Calculated properties

crystal & space group & case & theory & remark & result & experiment \\
\hline
rhombohedral lutetium hafnium nitride LuHfN$_{2}$ & R$\bar{3}$m & - & PBEsol & - & modulus of rigidity (G) 179 GPa; Young's modulus 428 GPa & - \\
TaNiB2 & I41/amd & - & r²SCAN & - & formation energy per atom -0.6 eV atom⁻¹ & - \\
tetragonal calcium beryllium aluminum nitride CaBe$_{2}$Al$_{2}$N$_{4}$ & P4/m & - & r²SCAN & - & crystallographic density D$_{x}$ 3.22 g/cm³; formation energy ΔE$_{cp}$ relative to the most competing phases 63 meV atom⁻¹; cohesive energy E$_{c}$ 5.37 eV atom⁻¹ & - \\
triclinic EuAg$_{23}$MgRh$_{7}$F$_{48}$ & P1 & - & HSE06 & - & computed band gap 0.0 eV & - \\
cubic Ta$_{3}$CoGe$_{2}$C & Fd$\bar{3}$m & - & r²SCAN & the magnetic order is undecided & energy by which FM order is favored over the best competing order 3 meV per magnetic atom & - \\
rhombohedral Fe-Ga compound Fe$_{8}$Ga (11$\bar{2}$0) surface & R$\bar{3}$ & - & r²SCAN & - & surface energy per unit area 2.5 J/m^2 & - \\
orthorhombic Na$_{2}$BaCuGaSi$_{3}$ & Pmn2$_{1}$ & temperature: 300, carriers: electrons, doping: 19 & AMSET in r2SCAN with spin-orbit coupling & - & AMSET electron drift mobility at T = 300 K 49 cm² V⁻¹ s⁻¹; Seebeck coefficient calculated with AMSET at 300 K and an electron concentration of 10¹⁹ cm⁻³ -354 μV K⁻¹ & - \\
monoclinic strontium tin fluoride SrSn$_{3}$F$_{12}$ & P2$_{1}$ & - & r²SCAN & - & volume 16 Å3/atom & - \\
langasite-type Sr$_{3}$Al$_{3}$TaSi$_{2}$O$_{14}$ (10$\bar{1}$2) surface & - & - & r2SCAN+rVV10 & a learned potential puts a cut that couldn't be used 0.46 J/m² lower & electron affinity χ from a semilocal functional 1.15 eV; semilocal IP 6.44 eV & - \\
NaTi2W2N5 & R-3m & - & r²SCAN & - & incompressibility 243 GPa & - \\
cubic Mg-Pt-In compound MgPtIn & F$\bar{4}$3m & - & r²SCAN & - & volume 21 Å3/atom & - \\
triclinic thulium hafnium oxide Tm$_{2}$Hf$_{2}$O$_{7}$ & P1 & - & HSE06 & - & crystallographic density D$_{x}$ 9.82 g/cm³; formation energy ΔE$_{cp}$ relative to the most competing phases 34 meV atom⁻¹ & - \\
monoclinic Ag$_{2}$HgSiS$_{4}$ & Pc & - & the study of doping limits (r2SCAN, against HSE06's band edges) & - & E$_{pin}$(p-type) − E$_{VBM}$ 0.46 eV; n-type pinning energy below the CBM 0.69 eV; lower of the n-type and p-type doping limits 0.46 eV & - \\
orthorhombic ScB$_{2}$C$_{2}$ & Pbam & - & r²SCAN & - & magnetization M 0.0 Bohr magnetons per atom & - \\
trigonal cesium tantalum tungsten nitride CsTaWN$_{4}$ & P$\bar{3}$ & - & r2SCAN+rVV10 & - & magnetization M 0.0 Bohr magnetons per atom & - \\
orthorhombic Na$_{2}$Ba$_{2}$YB$_{3}$N$_{6}$ & Fmmm & - & HSE06 & - & volume 15 Å3/atom & - \\
NiBe & Pm-3m & - & r²SCAN & - & crystallographic density D$_{x}$ 6.49 g/cm³; formation energy ΔE$_{cp}$ relative to the most competing phases -81 meV atom⁻¹; cohesive energy E$_{c}$ 4.68 eV atom⁻¹; total DOS at the Fermi energy 0.53 per eV per atom & density 6.252 g/cm³ (X-ray density) \\
LaNiF6 & R-3 & - & HSEsol & - & computed smallest valence-to-conduction band separation at the same k-point 3.28 eV; crystallographic density D$_{x}$ 5.66 g/cm³; formation energy ΔE$_{cp}$ relative to the most competing phases 39 meV atom⁻¹ & - \\
monoclinic Mg$_{2}$Sn$_{2}$As$_{3}$P & C2 & - & r2SCAN+rVV10 & - & volume 27 Å3/atom & - \\
tetragonal rhodium tungsten oxide Rh$_{2}$WO$_{6}$ & P4$_{2}$/mnm & - & r2SCAN+U & - & volume 11 Å3/atom & - \\
trigonal calcium thorium fluoride Ca$_{3}$Th$_{3}$F$_{16}$ (10$\bar{1}$0) surface & P321 & - & r2SCAN+rVV10 & - & surface energy per unit area 0.6 J/m^2 & - \\
rock salt NiO & - & - & r²SCAN & - & fully quasi-harmonic mean linear thermal expansivity at T = 300 K computed with r2SCAN 10.2 ×10⁻⁶ K⁻¹; percentage of the positive CTE contribution offset by negative-Grüneisen modes at 300 K (r2SCAN) 0.00 % & linear thermal expansion coefficient 14 10⁻⁶/K \\
tetragonal cadmium selenide CdSe$_{2}$ & P$\bar{4}$2$_{1}$m & interstitial H atom (H$_\text{i}$) & the study of a defect (r2SCAN+rVV10, against HSE06's band edges) & - & ΔH$_{f}$ of the defect at E$_{F}$ = E$_{VBM}$ + E$_{g}$/2 in its most favorable growth limit 1.39 eV & - \\
Li6Bi7Te14 & R-3 & - & r2SCAN+rVV10 & - & computed band gap 0.0 eV & - \\